rock-salt ZrN in Fm-3m by optB88-vdW -> mean density of states in a window of roughly ±0.4 eV centred on EF 0.322 states/eV per atom
monoclinic Ta2CoSi2 in C2/m, no. 12, point defect Ni_Co, 1 in 6 by DFT-PBEsol -> mean density of states in a window of roughly ±0.4 eV centred on EF 0.489 states/eV per atom